PBEsol predicts that La,H-codoped polar orthorhombic Hf0.5Zr0.5O2 (Pca2₁) with La on 3.12% of cation sites and H on 1.56% of anion sites (stress-free, one quasi-random Zr16Hf15LaO63H cell) (remark: not checked against measurements) has a VRH bulk modulus of 208 GPa and a G_VRH of 104 GPa. r2SCAN+rVV10 gives tetragonal (P42/nmc) Hf0.5Zr0.5O2 with S on 1.56% of the anion sites (stress-free, one quasi-random Hf16Zr16O63S cell) (remark: not checked against measurements) a VRH bulk modulus of 185 GPa and a G_VRH of 47 GPa. r2SCAN predicts that vacancy-compensated Y-doped Pca2₁ Hf0.25Zr0.75O2, Y on 6.25% of cation sites and vacancies on 1.56% of O sites (stress-free, one quasi-random Zr23Hf7Y2O63 cell) (remark: not checked against measurements) has a VRH bulk modulus of 203 GPa and a G_VRH of 100 GPa. PBEsol gives polar orthorhombic (Pca21) HfO2 with Mg on 3.12% of the cation sites and W on 3.12% of the cation sites (stress-free, one quasi-random Hf30MgWO64 cell) (remark: not checked against measurements) a VRH bulk modulus of 209 GPa and a G_VRH of 108 GPa. r2SCAN+rVV10 gives tetragonal (P42/nmc) HfO2 with La on 6.25% of the cation sites and compensating vacancies on 1.56% of the O sites, with the dopants filling adjacent cation planes in turn, normal to the polar phase's b axis (stress-free, Hf30La2O63 cell) (remark: not checked against measurements; the tetragonal cell is distorted, and is tetragonal only on average) a VRH bulk modulus of 221 GPa and a G_VRH of 84 GPa. r2SCAN+rVV10 predicts that m-phase HfO2 (P21/c) containing magnesium at 3.12% and molybdenum at 3.12% of all cations (stress-free, one quasi-random Hf30MgMoO64 cell) (remark: not checked against measurements) has a VRH bulk modulus of 183 GPa and a G_VRH of 100 GPa. r2SCAN gives polar orthorhombic (Pca21) HfO2 with Ca on 3.12% of the cation sites and Mo on 3.12% of the cation sites (stress-free, one quasi-random Hf30CaMoO64 cell) (remark: not checked against measurements) a VRH bulk modulus of 198 GPa and a G_VRH of 110 GPa. r2SCAN predicts that polar orthorhombic (Pca21) Hf0.75Zr0.25O2 with Mg on 3.12% of the cation sites and compensating vacancies on 1.56% of the O sites (stress-free, one quasi-random Hf23Zr8MgO63 cell) (remark: not checked against measurements) has a VRH bulk modulus of 210 GPa and a G_VRH of 108 GPa. LDA gives polar orthorhombic (Pca21) HfO2 with Mg on 3.12% of the cation sites and Nb on 6.25% of the cation sites (stress-free, one quasi-random Hf29Nb2MgO64 cell) (remark: not checked against measurements) a VRH bulk modulus of 231 GPa and a G_VRH of 117 GPa. PBEsol predicts that polar orthorhombic (space group No. 29) Hf0.5Zr0.5O2 co-substituted with La (6.25% of cation sites) and Y (6.25% of cation sites) plus compensating O-site vacancies (3.12% of O sites) (stress-free, one quasi-random Hf14Zr14La2Y2O62 cell) (remark: not checked against measurements) has a VRH bulk modulus of 199 GPa and a G_VRH of 86 GPa. HSE06 predicts that polar orthorhombic (Pca21) Hf0.5Zr0.5O2 with Mg on 6.25% of the cation sites and Ta on 12.5% of the cation sites (stress-free, one quasi-random Hf13Zr13Ta4Mg2O64 cell) (remark: not checked against measurements) has a VRH bulk modulus of 190 GPa and a G_VRH of 105 GPa. r2SCAN+rVV10 gives vacancy-compensated K-doped Pca2₁ HfO2, K on 6.25% of cation sites and vacancies on 4.69% of O sites (stress-free, one quasi-random Hf30K2O61 cell) (remark: not checked against measurements; the polar phase is strongly distorted) a VRH bulk modulus of 199 GPa and a G_VRH of 93 GPa. HSE06 gives polar orthorhombic (Pca21) Hf0.5Zr0.5O2 with Na on 6.25% of the cation sites and compensating vacancies on 4.69% of the O sites (stress-free, one quasi-random Hf15Zr15Na2O61 cell) (remark: not checked against measurements) a VRH bulk modulus of 189 GPa and a G_VRH of 81 GPa. r2SCAN+rVV10 predicts that polar orthorhombic (Pca21) Hf0.5Zr0.5O2 with Al on 6.25% of the cation sites, Ti on 3.12% of the cation sites and compensating vacancies on 1.56% of the O sites (stress-free, one quasi-random Zr15Hf14Al2TiO63 cell) (remark: not checked against measurements; uncertain, as one strain is very soft) has a VRH bulk modulus of 196 GPa and a G_VRH of 89 GPa. r2SCAN predicts that orthorhombic Pca2_1 HfO2:Mg (3.12% of cation sites) with compensating vacancies on 1.56% and additional uncompensated vacancies on 3.12% of the O sites (stress-free, one quasi-random Hf31MgO61 cell) (remark: not checked against measurements) has a VRH bulk modulus of 208 GPa and a G_VRH of 106 GPa. PBEsol gives polar orthorhombic (Pca21) ZrO2 with N on 1.56% of the anion sites and H on 1.56% of the anion sites (stress-free, Zr32O62NH cell) (remark: not checked against measurements) a VRH bulk modulus of 210 GPa and a G_VRH of 102 GPa. r2SCAN+rVV10 predicts that Y,Cl-codoped polar orthorhombic ZrO2 (Pca2₁) with Y on 3.12% of cation sites and Cl on 1.56% of anion sites (stress-free, one quasi-random Zr31YO63Cl cell) (remark: not checked against measurements) has a VRH bulk modulus of 202 GPa and a G_VRH of 105 GPa. HSE06 predicts that polar orthorhombic (Pca21) Hf0.5Zr0.5O2 with C on 1.56% of the anion sites and compensating vacancies on 1.56% of the O sites (stress-free, one quasi-random Hf16Zr16CO62 cell) (remark: not checked against measurements) has a VRH bulk modulus of 217 GPa and a G_VRH of 106 GPa. r2SCAN+rVV10 gives polar orthorhombic (Pca21) Hf0.25Zr0.75O2 with Ga on 12.5% of the cation sites and compensating vacancies on 3.12% of the O sites (stress-free, one quasi-random Zr21Hf7Ga4O62 cell) (remark: not checked against measurements; the polar phase is strongly distorted; uncertain, as one strain is very soft) a VRH bulk modulus of 188 GPa and a G_VRH of 80 GPa. r2SCAN+rVV10 gives polar orthorhombic (Pca21) Hf0.5Zr0.5O2 with Se on 1.56% of the anion sites (stress-free, one quasi-random Hf16Zr16O63Se cell) (remark: not checked against measurements) a VRH bulk modulus of 216 GPa and a G_VRH of 109 GPa.